Computed values

Zr8C4O3 [C2/m], neutral C vacancy (site 1 of 3), 30-atom cell / GAM / DOS within ~0.4 eV of EF: 0.437 states/eV per atom
In4AlP3As2 [Imm2], neutral P vacancy (next to 2 Al and 2 In), 30-atom cell / DFT-r2SCAN (remark: doubtful: the moment doesn't fit the electron count, so bands are partly filled on this k-mesh) / net μ_spin per cell: 0.556 μB / maximum atom-resolved spin moment: 0.110 μB
HfInSc2 [P4/mmm], (110) slab, 4.6 Å thick film / r2SCAN+SOC / γ_surf: 1.2 J/m^2
BNi2Pd [Cmcm], point defect Cl_B, 1/6 substitution / DFT-PBEsol / ΔE_sub: 2.9 eV
Mo2RuTi2 [I4/mmm] / HSE12s / DOS within ~0.2 eV of EF: 0.419 states/eV per atom
Al4AuSc5 [P4/mmm], (101) slab, 9.9 Å thick film / DFT-r2SCAN / average nearest-neighbor distance ⟨dNN⟩: 2.853 Å / separation of the film's two opposite outermost atomic planes: 9.058 Å / shortest interatomic distance: 2.772 Å
C4Ge3Si7 [P1], point defect V_Si^0 (site 6 of 7), 28-atom cell, chemical potentials of the pure elements / r2SCAN+SOC (remark: doubtful: it includes the strain energy of another functional's geometry) / E_f: 4.4 eV
Zr3Ti3Sn2Si [P-62m], Mo substituting for Zr, 1 in 9 / DFT-PBEsol / DOS within ~0.4 eV of EF: 0.588 states/eV per atom
Al8Co5CuNi2 [Amm2] / DFT-r2SCAN / density: 6.131 g/cm3 / average nearest-neighbor distance ⟨dNN⟩: 2.459 Å / lattice constant a: 5.747 Å / unit cell dimension b: 5.698 Å / c lattice constant: 11.44 Å / average distance between Cu and its 8 nearest neighbours: 2.514 Å
Ge9Si5 [Imm2], point defect B_Ge (site 1 of 9), 1/18 substitution / DFT-PBEsol / lattice constant a: 3.901 Å / unit cell dimension b: 3.916 Å / c lattice constant: 38.62 Å / average bond length at the dopant site (4 nearest neighbors): 2.101 Å / atomic volume change ΔΩ/Ω0: -3.593 %
LaY5Al4 [P4/mmm], neutral La vacancy, 40-atom cell, from the pure elements / DFT-r2SCAN (remark: doubtful) / E_f: 1.5 eV
delta′-NNb, point defect Ga_Nb, 1/24 substitution / DFT-r2SCAN / lattice constant a: 2.969 Å / c lattice constant: 5.585 Å / average bond length at the dopant site (6 nearest neighbors): 2.272 Å / atomic volume change ΔΩ/Ω0: 0.005 %
CrF6Rb [R-3], (11-20) slab, 3.8 Å thick film / rMS-RPBEl / maximum atom-resolved spin moment: 0.962 μB
Ti4MoN4 [I4/m], (100) surface, 9.9 Å film / DFT-r2SCAN / DOS within ~0.2 eV of EF: 0.512 states/eV per atom
Mo3TaW [Cm] / EAM (force field) / bulk modulus B: 266 GPa
AuCo4Zr [F-43m], point defect Co_Au^0, periodic cell with 24 atoms / DFT-HSE06 / DOS within ~0.4 eV of EF: 0.440 states/eV per atom / electron spin polarization in an energy window around EF: -32.79 % / net μ_spin per cell: 30.2 μB / maximum atom-resolved spin moment: 2.074 μB
Ni5Al, (010) film, about 11 Å thick ({110} on the underlying cubic axes), with Cu for the outermost Ni / DFT-HSE06 (remark: doubtful) / work function φ: 4.3 eV
Ni4Sn6Y [I-42m], (100) slab, 10.1 Å thick film / DFT-r2SCAN / work function φ: 4.4 eV
Ca4ScTe8Y3 [R-3m], point defect Ca_Te^0 (next to 3 Ca, 1 Sc and 2 Y), 32-atom cell, chemical potentials of the pure elements / DFT-HSE06 (remark: doubtful: it includes the strain energy of another functional's geometry) / E_f: 5.4 eV
CaORu2S5 [Cm] / SOGGA (remark: doubtful: it includes the strain energy of another functional's geometry) / heat of formation: -0.8 eV atom⁻¹
Cd6CuInO8 [P-42m], point defect V_O^0 (next to 3 Cd and 1 Cu), 32-atom cell, chemical potentials of the pure elements / DFT-PBEsol / E_f: 2.1 eV
Al2Ga3N2P3 [I-4m2], (100) slab, 5.4 Å thick film / HSE12s / ionization potential (IP): 4.9 eV
CaP2Rh2 [I4/mmm], point defect As_P, x_As = 10% / DFT-PBEsol / DOS within ~0.4 eV of EF: 0.535 states/eV per atom
Pd5SeSn [P4/mmm], point defect V_Se^0, 28-atom cell, chemical potentials of the pure elements / DFT-PBEsol / E_f: 1.5 eV